First-principles data

Crystal & Space group & Method & Second-order elastic constant C44 [GPa] & ν (Hill average) & Polycrystalline P-wave velocity [km s⁻¹] & Polycrystalline shear wave velocity [km s⁻¹] & ΘD (elastic) [K] & observed \\
\hline
rutile GeO2 & No. 136 & SevenNet-0 (machine-learned potential) & 117.2 & 0.254 & 7.666 & 4.399 & 681.1 & C44 161.5 GPa (rutile structure, 298 K), Poisson's ratio 0.26 (tetragonal, isotropic average), longitudinal speed of sound 8.56 km/s (rutile, 293 K, Hill average of single-crystal elastic constants, ultrasonic pulse), transverse speed of sound 4.9 km/s (rutile, 298 K), Debye temperature 773.3 K (rutile, 293 K, from elastic constants, Hill average of single-crystal elastic constants, ultrasonic pulse) \\